Calculated properties

| Formula | Space group | Method | Remark | Total magnetic moment per atom [μ_B/atom] |
|---|---|---|---|---|
| Ti₂NiTe₅ | P2₁/m, monoclinic | r²SCAN+rVV10 | the magnetic order is undecided | 0.04 |